Simulation summary

With M06-SX, we obtain for NiMoF6 (space group R-3) (+2.4% uniaxial strain along [0001]) a computed band gap of 2.91 eV.
With mBEEF, we obtain for La6IrO12 (space group R-3) (+2% biaxial strain in the (0001) plane) a largest spin moment on one atom of 1.586 μB.
With LDA, we obtain for IrFeAs (space group No. 189) (on the lattice of FeCoAs) a net magnetic moment of 0.67 μB per atom.
Calculations on AlSnGaNi2 (space group No. 11) with HSE06 (remark: doubtful: it includes the strain energy of another functional's geometry) yield a formation energy of -0.44 eV per atom.